Task: estimate the r²SCAN result for tetragonal Ga2MgGeN4 in I-42m.
Answer: density 5.27 g/cm³, energy above competing phases 24 meV/atom and cohesive energy 4.47 eV/atom

Task: estimate the r²SCAN+rVV10 result for tetragonal BeCdS2 in I-42d.
Answer: density 4.09 g/cm³, energy above competing phases 29 meV/atom and cohesive energy 3.82 eV/atom

Task: estimate the r²SCAN+U result for Li4Ni3Ti3Sb2O16 in C2/m.
Answer: density 4.62 g/cm³ and energy above competing phases 52 meV/atom

Q: What does r²SCAN give for Gd2AgTl in Fm-3m?
A: The density is 9.92 g/cm³, the energy above competing phases is -4 meV/atom, the cohesive energy is 3.62 eV/atom and the states at Fermi level is 0.36 per eV per atom.

Task: estimate the r²SCAN+rVV10 result for tetragonal AlInMgTe4 in I-4.
Answer: density 4.80 g/cm³, energy above competing phases 9 meV/atom and cohesive energy 3.24 eV/atom

Task: estimate the r²SCAN result for monoclinic IrY2Ge2 in C2/m.
Answer: density 8.26 g/cm³, energy above competing phases -9 meV/atom, cohesive energy 5.64 eV/atom and states at Fermi level 0.39 per eV per atom

Task: estimate the r²SCAN result for monoclinic Ta3HfN6 in P21/m.
Answer: density 13.14 g/cm³, energy above competing phases 52 meV/atom, cohesive energy 7.27 eV/atom and states at Fermi level 0.13 per eV per atom

Q: What does r²SCAN give for orthorhombic IrTi3O in Cmcm?
A: The density is 8.71 g/cm³, the energy above competing phases is 0 meV/atom, the cohesive energy is 6.40 eV/atom and the states at Fermi level is 0.66 per eV per atom.

Task: estimate the r²SCAN result for hafnium indium carbide MAX phase in P63/mmc.
Answer: density 11.42 g/cm³, cohesive energy 6.50 eV/atom and states at Fermi level 0.232 per eV per atom
When Hf2InC (P63/mmc) is measured, the density is 11.57 g/cm³ (theoretical density from lattice parameters).

Task: estimate the r²SCAN result for monoclinic NbTi5C3 in C2/m.
Answer: density 5.10 g/cm³, energy above competing phases 42 meV/atom, cohesive energy 6.57 eV/atom and states at Fermi level 0.56 per eV per atom

Task: estimate the r²SCAN result for tetragonal GaNi2Ge3 in P-4m2.
Answer: density 7.46 g/cm³, energy above competing phases 36 meV/atom, cohesive energy 4.16 eV/atom and states at Fermi level 0.32 per eV per atom

Task: estimate the r²SCAN result for NaCr2S4 in P2/m.
Answer: density 3.06 g/cm³, energy above competing phases 49 meV/atom, cohesive energy 3.89 eV/atom and states at Fermi level 0.46 per eV per atom

Q: What does rev-vdW-DF2 give for trigonal ThPdSe2 in P3m1?
A: The density is 8.05 g/cm³ and the energy above competing phases is 114 meV/atom.

Q: What does r²SCAN give for tetragonal Fe4NdB4 in P42/n?
A: The density is 6.98 g/cm³, the energy above competing phases is 47 meV/atom and the states at Fermi level is 0.42 per eV per atom.

Task: estimate the r²SCAN+U result for rhombohedral PtCoF6 in R-3.
Answer: density 6.19 g/cm³ and energy above competing phases -88 meV/atom
As measured, it has a density of 6.09 g/cm³ (LiSbF6 type, powder).

Task: estimate the r²SCAN result for 8H-zinc sulphide.
Answer: density 4.13 g/cm³, energy above competing phases -599 meV/atom and cohesive energy 3.19 eV/atom
In experiments on ZnS (hexagonal, P63mc), the density is 4.09 g/cm³. In experiments on ZnS (phase not stated), the cohesive energy is 3.18 eV per atom (bulk 3D crystal).

Q: What does r²SCAN give for hexagonal Rh3Fe in P63/mmc?
A: The density is 11.25 g/cm³, the energy above competing phases is 20 meV/atom and the states at Fermi level is 0.70 per eV per atom.

Q: What does rev-vdW-DF2 give for tetragonal In2CdF4 in I4/mmm?
A: The density is 5.76 g/cm³ and the energy above competing phases is -1 meV/atom.

Q: What does r²SCAN+U give for α-PbO2-type manganese difluoride?
A: The density is 3.99 g/cm³ and the energy above competing phases is -210 meV/atom.
In the lab, MnF2 (Pbcn) shows a density of 3.99 g/cm³ (orthorhombic high-pressure phase (II), X-ray density, X-ray diffraction).

Q: What does HSE06 give for triclinic Ti2Cr2LaCa3O12 in P1?
A: The density is 4.87 g/cm³ and the energy above competing phases is 22 meV/atom.

Q: What does r²SCAN give for monoclinic CuGe2P3 in Cc?
A: The density is 4.37 g/cm³, the energy above competing phases is -37 meV/atom and the cohesive energy is 3.78 eV/atom.
Experiment gives CuGe2P3 (phase not stated) a density of 4.318 g/cm³.

Q: What does r²SCAN give for hexagonal SnZnTi6 in P-6m2?
A: The density is 5.70 g/cm³, the energy above competing phases is 30 meV/atom, the cohesive energy is 4.31 eV/atom and the states at Fermi level is 0.44 per eV per atom.

Q: What does r²SCAN+rVV10 give for monoclinic SeS7 in C2/c?
A: The density is 2.46 g/cm³, the energy above competing phases is 11 meV/atom and the cohesive energy is 3.00 eV/atom.

Task: estimate the r²SCAN result for orthorhombic Ni8GeSi2 in Immm.
Answer: density 8.18 g/cm³, energy above competing phases 32 meV/atom, cohesive energy 4.95 eV/atom and states at Fermi level 0.42 per eV per atom

Q: What does r²SCAN+U+rVV10 give for rhombohedral Rb6Li2MnW6O24·12H2O in R-3m?
A: The density is 4.28 g/cm³ and the energy above competing phases is 12 meV/atom.

Task: estimate the r²SCAN result for Co3Si in P63/mmc (no spin).
Answer: density 8.40 g/cm³, cohesive energy 4.79 eV/atom and states at Fermi level 0.964 per eV per atom

Q: What does r²SCAN give for cubic AlTcFe2 in Fm-3m?
A: The density is 7.60 g/cm³, the energy above competing phases is 164 meV/atom, the cohesive energy is 4.90 eV/atom and the states at Fermi level is 0.57 per eV per atom.

Task: estimate the r²SCAN result for orthorhombic strontium tetraborate (SrB4O7) in Pmn21.
Answer: density 4.01 g/cm³, energy above competing phases -24 meV/atom and cohesive energy 6.69 eV/atom
In the lab, it shows a density of 4 g/cm³.

Task: estimate the r²SCAN result for Bi12ZrO20 in I23.
Answer: density 8.96 g/cm³, energy above competing phases 24 meV/atom and cohesive energy 4.21 eV/atom

Q: What does r²SCAN+rVV10 give for triclinic Au2I3Br in P-1?
A: The density is 6.76 g/cm³, the energy above competing phases is 32 meV/atom and the cohesive energy is 2.29 eV/atom.

Q: What does r²SCAN give for Ca2MoO5 in C2?
A: The density is 3.54 g/cm³, the energy above competing phases is 71 meV/atom and the cohesive energy is 5.80 eV/atom.

Task: estimate the r²SCAN result for 2H-TaLiS2.
Answer: density 6.68 g/cm³, energy above competing phases -48 meV/atom and cohesive energy 5.28 eV/atom